Simulation summary

Q: What does r²SCAN give for N-for-O substitution in the amorphous Al$_2$O$_3$ layer of an W(110)-electrode stack (at interface 1, 1.4 Å away from the last atomic plane of the electrode, bonded to 1×Al and 3×W, 8.8×10¹³ cm⁻²) (remark: one site in one model; not checked against measurements)?
A: The formation energy at the electrode's Fermi level (against N2 molecules and O2 molecules) is 2.11 eV.

Task: estimate the DD-r2SCAN result for the $\mathrm{Sn_{Ga}}$-$\mathrm{H_{i}}$ associate in monoclinic InGaZnO$_4$ (space group P2/m) (ordered-cation model, N↑ − N↓ equivalent to 1 μB at q = +1 and 0 μB at q = 0, q = +1 not in its lowest-energy configuration but a metastable one) (remark: one charge is never the lowest (negative U); the pair isn't bound at some charges).
Answer: transition level above valence band (+1/0) 1.82 eV and transition level below conduction band (+1/0) 2.26 eV

Q: What does harmonic transition-state theory on rev-vdW-DF2 give for CNH* dissociation into NH* and C* on the Al/Ir-terminated IrAl(110) surface (remark: this method missed its lab check on barriers)?
A: The log10 of the forward rate constant in s⁻¹ (200 °C) is -9.3, the log10 of the forward rate constant in s⁻¹ (300 °C) is -5.7, the log10 of the forward rate constant in s⁻¹ (400 °C) is -3.2 and the log10 of the backward rate constant in s⁻¹ (300 °C, per site at unit coverages) is 3.0.

Q: What does optB86b-vdW on r2SCAN geometries give for Mn on Al's site in TiAlN2 (space group I41/amd) (an ordered alloy) (remark: not checked against measurements)?
A: The solution energy (against bulk Mn and bulk Al) is 1.83 eV.

Task: estimate the rev-vdW-DF2 result for CH$_3$C(C)C(CH)O* → CH$_3$C(C)CO* + CH* on Ru(0001).
Answer: C-C distance in the transition state (breaking bond) 1.88 Å, magnitude of the transition state's imaginary frequency (rigid slab) 340 cm-1, net Bader charge on the adsorbate in the transition state -1.05 e and zero-point correction to the forward barrier -0.04 eV

Task: estimate the transition-state theory on r2SCAN+rVV10 result for the etch step (*Ge)(*GeH)2GeH + HBr(g) → (*Ge)(*GeH)2GeBr + H2(g) (HBr replacing H) on Ge(110) with a single hydrogen atom chemisorbed on each first-layer germanium atom (1.36 nm² surface cell) (remark: this method missed its lab check on barriers).
Answer: log10 of the rate of crossing the barrier in s⁻¹ (from the gas at 1 Torr, per free site, 25 °C) -13.3, log10 of the rate of crossing the barrier in s⁻¹ (from the gas at 1 Torr, per free site, 250 °C) -6.1, log10 of the rate of crossing the barrier in s⁻¹ (from the gas at 1 Torr, per free site, 600 °C) -2.2, log10 of the rate constant of crossing the barrier in s⁻¹ (from the adsorbed state, 25 °C) -6.2 and log10 of the rate constant of crossing the barrier in s⁻¹ (from the adsorbed state, 250 °C) 1.9

Task: estimate the r2SCAN-D4//ωB97X-D3(BJ) result for gaseous PCl5 (name: phosphorus pentachloride) (remark: this method's mean absolute error is over its lab check's limit).
Answer: vertical ionization energy 10.14 eV

Q: What does r2SCAN+rVV10 give for HfCl4 adsorbed on bare MgO(100) (coverage 0.71 per nm², intact) (remark: a bond of the surface opens)?
A: The shortest bond from adsorbate Cl to surface Mg is 2.73 Å, the shortest bond from adsorbate Hf to surface O is 1.92 Å and the largest change in Hf-Cl bond length on adsorption is 0.122 Å.

Task: estimate the rev-vdW-DF2 result for the reaction Hf(N(CH3)2)3(NH2)* → Hf(N(CH3)2)2(NH2)* + N(CH3)2* on Hf/N-terminated HfN(100) (remark: this method puts whole depositions too far uphill; the program warned about an electronic state).
Answer: reaction energy (each species adsorbed separately) 0.67 eV

Task: estimate the transition-state theory on rev-vdW-DF2//r2SCAN+rVV10 result for the reaction N-H* + BCl3 → N-BCl2* + HCl on amorphous Si2N2O with 1.7 NH2, 3.4 OH and 3.4 NH per nm² (1.18 nm² cell, gas at 10 Pa) (remark: this method missed its lab check on sticking probabilities; includes a surface proton's move; its edge-sharing tetrahedra may be unusually reactive; one patch of a glass that a learned potential made; the adsorbed by-product has given its proton to another atom; the slab has a lower form; with estimated vibrations).
Answer: log10 of the net rate per site in s⁻¹, ignoring competing reactions (150 °C) 4.3, log10 of the net rate per site in s⁻¹, ignoring competing reactions (250 °C) 4.3, log10 of the net rate per site in s⁻¹, ignoring competing reactions (350 °C) 4.3 and log10 of the net rate per site in s⁻¹, ignoring competing reactions (450 °C) 4.1

Q: What does RPBE on rescaled r2SCAN geometries give for a freestanding (111) thin film (t = 0.71 nm) of cubic Al$_3$Sc (space group Pm-3m) (3-atomic-layer slab, ordered Cl adsorption on the top side at a coverage of 3.5 × 10¹⁴ atoms/cm², conduction along [1-21] at 300 K) (remark: not checked against measurements)?
A: The ballistic conductance per width is 2.88 G₀/nm, the ballistic conductance per cross-sectional area is 0.312 ×10¹⁵ S/m², the ratio to the bulk's ballistic conductance per area is 0.561, the ratio to the bulk's conductivity (at the same constant relaxation time) is 0.210 and the ratio to the clean film's ballistic conductance (along the same crystal direction) is 0.889.

Task: estimate the r2SCAN+rVV10 result for Si$_{0.5}$Ge$_{0.5}$(100)-(2×1) with Cl-capped dimers (one Cl per dimer atom) and adsorbed AsH$_3$ (adsorbed without dissociation, 0.82/nm²) (remark: one random arrangement of the alloy).
Answer: net Bader charge on the adsorbate 0.02 e and vacuum level shift on adsorption 0.00 eV

Task: estimate the GGA-PBEsol result for the band of the symmetric Ge-H stretch of GeH3 bonded to Ge (one mode per cell) at the reacting site after the step GeH4(g) → GeH3* + H* (at neighbouring atoms of two dimers in one row (bare Ge and bare Ge)) on clean Si(001)-2×1 (2.4 nm² cell) (remark: the product may have lower forms).
Answer: harmonic wavenumber 2071 cm-1

Q: What does r²SCAN give for the 11 O atoms (those within 4 Å of the defect) at an O vacancy (charge 0; the missing O was bonded to 2 In and 2 Zn; nearest metals Zn at 1.6 Å, In at 2.0 Å, Zn at 2.1 Å, In at 2.3 Å and Zn at 3.4 Å) in amorphous In-Zn oxide (In:Zn = 1:1) (remark: not checked against measurements; a learned potential made the glass; it may ionize in a larger cell)?
A: The mean initial-state O 1s binding-energy shift (relative to the same atoms without the defect) is 0.10 eV.

Q: What does CCSD(T)//ωB97X-D3(BJ) give for gaseous CHFI2 (name: fluorodiiodomethane) (remark: not checked against measurements; spin-contaminated)?
A: The anion vertical detachment energy is 2.41 eV.

Q: What does r2SCAN-D4/SMD//B3LYP-D4 give for the aqueous cleavage of the Si-C bond of Si(OH)3-C2H5 (a cluster model of a low-k film, as made or after a plasma) by OH⁻ (plus 3 explicit H2O, etchant conc. 1 M, proceeding associatively) (remark: this method missed its lab check)?
A: The Gibbs energy of the reactant complex relative to the separated reactants (25 °C) is -8.2 kJ/mol, the Gibbs energy of the first transition state relative to the separated reactants (Si-O forms, 25 °C) is 48.7 kJ/mol, the Gibbs energy of the intermediate relative to the separated reactants (adduct, 25 °C) is 38.8 kJ/mol, the Gibbs energy of the second transition state relative to the separated reactants (Si-C breaks and H transfer, 25 °C) is 126.5 kJ/mol and the Gibbs energy of the product complex relative to the separated reactants (25 °C) is -106.9 kJ/mol.